First-principles data

Calculations on La5Sb4As (I4/mmm) with r²SCAN+rVV10 yield a nearest-neighbour bond length d(La–As) of 3.10 Å and a nearest-neighbour bond length d(La–Sb) of 3.20 Å. Calculations on monoclinic CsZnAsTe3 (P21/m) with r²SCAN+rVV10 yield a nearest-neighbour bond length d(Zn–Te) of 2.64 Å, a nearest-neighbour bond length d(As–Te) of 2.65 Å and a nearest-neighbour bond length d(Cs–Te) of 3.82 Å.